DFT results

With r²SCAN+rVV10, we obtain for a Si atom (in SiH3; bonded to 3 H, and to 2 La of the surface) of reacted Si2H6 (split into SiH3 (on O) and SiH3 (on La)) on bare hexagonal La2O3(0001) (coverage 0.83 per nm²) (remark: other products may be lower) a shortest Si-H bond distance of 1.50 Å, a max. Si-H bond distance of 1.55 Å, a d_min(Si_ads–La_surf) of 3.27 Å, a longest Si–La bond length to the surface of 3.32 Å and a height z (z = 0 at the top heavy atom of the adsorbate-free surface) of 1.9 Å.

Calculations on a Si atom (in SiH3; bonded to 3 H, and to N of the surface) of the adsorbed product of the step SiH3(NSi2H6) → SiH3* + NSi2H6* on pristine TiN (100) facet (coverage 0.86 × 10¹⁴ cm⁻²) with r²SCAN+rVV10 (remark: the program warned about the relaxation's electronic state; the product may have lower forms) yield a shortest Si-H bond distance of 1.49 Å, a max. Si-H bond distance of 1.56 Å, a Si–N bond length to the surface of 1.73 Å and a height z (z = 0 at the top heavy atom of the adsorbate-free surface) of 1.8 Å.